{"formula": "As2Hf3P2Ti", "sg": "P3m1, trigonal", "xc": "DFT (r2SCAN)", "unscreened plasma energy of free electrons [eV]": 2.82, "least unscreened plasma energy over polarisations [eV]": 2.07, "lowest plasmon [eV]": 19.60, "sunlight absorbed by an opaque piece [%]": 46, "daylight through a 10 nm film [%]": 26, "width of hyperbolic range [eV]": 0.00}
{"formula": "calcium iron germanide CaFe3Ge2", "sg": "P63/mmc, hexagonal", "xc": "r²SCAN + SOC", "orbital moments (spins along c, Ca) [μB]": -0.001, "orbital moments (spins along a, Ca) [μB]": -0.002}
{"formula": "rubidium lanthanum samarium telluride Rb3LaSm2Te6", "sg": "C2/m, monoclinic", "xc": "r²SCAN+rVV10", "mean electron mass [m_e]": 0.53}
{"formula": "Ba3OSSe", "sg": "P21/m, monoclinic", "xc": "r²SCAN+rVV10", "nearest neighbours (Ba–O) [Å]": 2.38, "nearest neighbours (Ba–S) [Å]": 3.04, "nearest neighbours (Ba–Se) [Å]": 3.26}
{"formula": "C22H26N4O4", "sg": "P-1, triclinic", "xc": "r²SCAN+rVV10", "electrons per atom (filled shells, N 2p)": 3.4, "band centre from the valence band top (filled shells, N 2p) [eV]": -4.55}
{"formula": "lithium silver technetium bromide LiAgTcBr6", "sg": "P-31c, trigonal", "xc": "r²SCAN+rVV10", "distance to the next valence band of its spin [eV]": 0.04}
{"formula": "potassium manganese fluoride K4MnF6", "sg": "R-3c, rhombohedral", "xc": "r²SCAN+U", "mean spins with what they induce (Mn) [μB]": 5}
{"formula": "Ag6RuCl12", "sg": "R-3", "xc": "r²SCAN+rVV10", "plasma frequency [eV]": 0.69, "rms Fermi velocity [×10⁵ m/s]": 1.32, "resistivity times mean free path [×10⁻¹⁶ Ω m²]": 153, "lowest plasma frequency [eV]": 0.23, "highest plasma frequency [eV]": 0.83, "resistivity times mean free path along best axis [×10⁻¹⁶ Ω m²]": 108}
{"formula": "potassium americium oxide K4AmO4", "sg": "C2/m, monoclinic", "xc": "DFT (r2SCAN)", "net moment [μB/atom]": 0.56}
{"formula": "Y2Ge2O7 (yttrium pyrogermanate)", "sg": "C2/m, monoclinic", "xc": "DFT (r2SCAN)", "electrons per atom (filled shells, O 2p)": 5.0, "band centre from the valence band top (filled shells, O 2p) [eV]": -1.77}
{"formula": "scandium platinum germanide ScPt3Ge2", "sg": "C2/m, monoclinic", "xc": "DFT (r2SCAN)", "resistivity times mean free path along worst axis [×10⁻¹⁶ Ω m²]": 54.2}
{"formula": "Sr2AgUS5", "sg": "Cmc21", "xc": "hybrid DFT (HSE06)", "calculated least direct gap [eV]": 1.48}
{"formula": "intermetallic Fe3Ir", "sg": "P2/m, monoclinic", "xc": "DFT (r2SCAN)", "resistivity times mean free path along worst axis [×10⁻¹⁶ Ω m²]": 13.9, "spin polarisation of current [%]": 48}
{"formula": "intermetallic Yb2Pt2Pb", "sg": "P4/mbm, tetragonal", "xc": "DFT (r2SCAN)", "plasma frequency [eV]": 3.17, "rms Fermi velocity [×10⁵ m/s]": 2.72, "resistivity times mean free path [×10⁻¹⁶ Ω m²]": 15.4, "lowest plasma frequency [eV]": 3.04, "highest plasma frequency [eV]": 3.24, "resistivity times mean free path along best axis [×10⁻¹⁶ Ω m²]": 14.9}
{"formula": "intermetallic La6RhIn3", "sg": "Pnnm, orthorhombic", "xc": "DFT (r2SCAN)", "electrons per atom (filled shells, La 5d)": 2.1, "band centre from the Fermi level (filled shells, La 5d) [eV]": -1.53, "electrons per atom (filled shells, La 4f)": 0.2, "band centre from the Fermi level (filled shells, La 4f) [eV]": -1.20, "electrons per atom (filled shells, Rh 4d)": 8.2, "band centre from the Fermi level (filled shells, Rh 4d) [eV]": -2.70}
{"formula": "intermetallic La2Pd3AuSn4", "sg": "P-4m2, tetragonal", "xc": "DFT (r2SCAN)", "reflectance (450 nm) [%]": 37, "reflectance (550 nm) [%]": 52, "reflectance (633 nm) [%]": 55, "reflectance (650 nm) [%]": 55}
{"formula": "Ba3SrIn", "sg": "C2/m", "xc": "DFT (r2SCAN)", "mean Bader basin volume (Ba) [Å³]": 44.9, "mean Bader basin volume (Sr) [Å³]": 70.4, "mean Bader basin volume (In) [Å³]": 60.0}
{"formula": "radium gallium selenide RaGa2Se4", "sg": "Cccm, orthorhombic", "xc": "r²SCAN+rVV10", "electrons per atom (filled shells, Ga 4s)": 1.0, "band centre from the valence band top (filled shells, Ga 4s) [eV]": -6.50, "electrons per atom (filled shells, Ga 4p)": 1.7, "electrons per atom (filled shells, Se 4p)": 4.7, "band centre from the valence band top (filled shells, Se 4p) [eV]": -1.66}
{"formula": "intermetallic Ta2Ni3Ir3", "sg": "Pmmm, orthorhombic", "xc": "DFT (r2SCAN)", "electrons per atom (filled shells, Ta 5d)": 3.9, "band centre from the Fermi level (filled shells, Ta 5d) [eV]": -3.96, "electrons per atom (filled shells, Ni 3d)": 8.8, "band centre from the Fermi level (filled shells, Ni 3d) [eV]": -2.28, "electrons per atom (filled shells, Ir 5d)": 8.0, "band centre from the Fermi level (filled shells, Ir 5d) [eV]": -3.71}
{"formula": "Sr2Zn3Sn", "sg": "Fmmm", "xc": "DFT (r2SCAN)", "calculated band gap [eV]": 0.00}
{"formula": "chromium tin selenide CrSnSe3", "sg": "P21/m, monoclinic", "xc": "r²SCAN+rVV10", "elastic constant (C46) [GPa]": -2.4}
{"formula": "MnCoGe", "sg": "P-62m", "xc": "DFT (r2SCAN)", "permittivity at 633 nm (ε1)": 8.7, "permittivity at 633 nm (ε2)": 28}
{"formula": "C4H14F5InN2", "sg": "Ibam, orthorhombic", "xc": "r²SCAN+rVV10", "bulk over shear modulus": 2.50, "longitudinal sound speed [km/s]": 4.68, "transverse sound speed [km/s]": 2.39, "mean sound speed [km/s]": 2.68, "Debye temperature [K]": 394, "minimum lattice thermal conductivity [W/(m K)]": 1.3}
{"formula": "silver cobalt neptunium sulfide Ag2Co2NpS6", "sg": "C2/m, monoclinic", "xc": "DFT (r2SCAN)", "mean electron mass [m_e]": 1.60}